r²SCAN+rVV10 predicts that a surface Si atom (bonded to 3 N, and to F of the adsorbate; 0.3 Å below the adsorbate-free surface's top heavy atom; one of 3 alike) beside the adsorbed product of the step WF5* → WF4* + F* (earlier: WF6 dissociates at its bond to F) on bare β-Si3N4(0001) (coverage 0.67 per nm²) (remark: the surface is metastable, as it has a lower form; the product may have lower forms) has a smallest bond length d(Si–N) of 1.72 angstrom, a longest Si–N bond length of 1.77 angstrom and a Si(surface)-F(adsorbate) bond distance of 1.58 angstrom.